First-principles data

Formula, Space group, System, Functional, Remark, Result
Ga9Rh2, Pc, "crystal structure from r2SCAN, cell edges b, a, c in order of increasing length", LAK + Boltzmann transport with a constant mean free path, not checked against measurements, "[ρ(B) − ρ(0)]/ρ(0) (orbital, B ⊥ J, mean of three axes, Bλ = 100 T nm) 3.0 %; [ρ(B) − ρ(0)]/ρ(0) (orbital, B ⊥ J, mean of three axes, Bλ = 1000 T nm) 64 %; relative resistivity change from orbital motion in a longitudinal magnetic field, averaged over three axes at Bℓ = 100 T nm 1.3 %; relative resistivity change from orbital motion in a longitudinal magnetic field, averaged over three axes at Bℓ = 1000 T nm 24 %"
substitutional Sn at the Al site 2.2 Å below the Al/Rh-terminated RhAl(110) surface, -, -, r²SCAN+rVV10 on rescaled rev-vdW-DF2 geometries, the same calculation in rev-vdW-DF2 missed its lab check on pure metals, "substitution energy E_sub (Sn from solid α-Sn, Al to solid Al) 1.96 eV; segregation energy E_seg with respect to the same type of site at a depth of 4.3 Å (negative if this site is favoured) -0.26 eV"